Calculated properties

r²SCAN run on diffusion of the Al self-interstitial along the (211) twin boundary in θ-CuAl2 (remark: not checked against measurements; the defect's lowest form includes an antisite, and might come apart) finished: segregation energy from the same defect in bulk CuAl2 (negative if bound) = -0.74 eV